DFT results

originally bare (010) face of alpha-MoO<sub>3</sub> after uptake of 10.8 HCl molecules per square nanometer, A = 1.29 nm² per surface cell | r2SCAN+rVV10 (remark: a rebuilt layer, which a real surface needn't reach; from a provisional projection; the slab may be too thin) | average ICOHP of the H-O bonds for added H coordinated to 1 O -8.75 eV | average covalent bond order ICOBI between H and O for newly added H bonded to 1 O 0.69
HfO<sub>2</sub>:Y (Pca2₁, 6.25% cation-site substitution, 1.56% of O sites vacant for charge balance), ε = 0% (biaxial), (111) film, Hf<sub>30</sub>Y<sub>2</sub>O<sub>63</sub> SQS supercell, uniform P reversal along the tetragonal-mediated path | HSE06 on r2SCAN+rVV10 geometries | theoretical E<sub>gap</sub> (at the transition state) 5.39 eV